{"compound": "Ag2CuTaS4", "space_group": "P-42m", "method": "HSE06 hybrid DFT", "formation energy [eV per atom]": -0.67}
{"compound": "C1 O2", "space_group": "No. 136", "method": "HSE06 hybrid DFT", "theoretical band gap [eV]": 8.41}
{"compound": "In1 Ni3 Sb2 Y3", "space_group": "No. 44", "method": "r2SCAN meta-GGA", "theoretical band gap [eV]": 0.00}
{"compound": "Li5 Pd4 Pt1", "space_group": "No. 187", "method": "r2SCAN meta-GGA", "shear modulus [GPa]": 39, "Young's modulus [GPa]": 104}
{"compound": "As1 Cu1 S1 Si1", "space_group": "No. 160", "method": "r2SCANh", "volume [Å³ per atom]": 19.0}
{"compound": "MoO2Cl2", "space_group": "Cmc21", "method": "r2SCAN meta-GGA", "formation energy [eV per atom]": -1.63, "observed": "MoO2Cl2 (phase not stated): formation enthalpy = -173.1 kcal/mol"}
{"compound": "As1 Ge1", "space_group": "No. 55", "system": "temperature: 300", "method": "Boltzmann equation in r2SCAN", "mean lattice thermal conductivity at 300 K by the Boltzmann equation in r2SCAN [W/(m K)]": 15.46, "lattice thermal conductivity in r2SCAN at 300 K in the worst direction [W/(m K)]": 4.21, "ratio of the lattice thermal conductivity in r2SCAN at 300 K in the best direction to that in the worst": 7.9, "mean width of the phonons, as a share of their frequency, in r2SCAN at 300 K [%]": 0.4, "share of the lattice thermal conductivity that is tunnelling between modes at 300 K by the Boltzmann equation in r2SCAN [%]": 0.34}
{"compound": "O3 Pd1 Zn2", "space_group": "No. 115", "system": "temperature: 300", "method": "Boltzmann equation in r2SCAN", "mean width of the phonons, as a share of their frequency, at 300 K by the Boltzmann equation in r2SCAN [%]": 0.62, "share of the lattice thermal conductivity that is tunnelling between modes at 300 K by the Boltzmann equation in r2SCAN [%]": 1.49}